r2SCAN gives Ba₂Cu₂Sr [No. 127] a modulus of rigidity of 9.7 GPa, a Young's modulus of 25.0 GPa, a Poisson coefficient of 0.28, a theoretical density of 4.58 g/cm³, a modulus of hydrostatic compression of 18.9 GPa and a Ranganathan–Ostoja-Starzewski anisotropy index of 0.42.

r2SCAN gives Ga₂Y [No. 141] a modulus of rigidity of 56.5 GPa, a Young's modulus of 138 GPa, a Poisson coefficient of 0.22, a theoretical density of 6.06 g/cm³, a modulus of hydrostatic compression of 83.1 GPa and a Ranganathan–Ostoja-Starzewski anisotropy index of 0.18.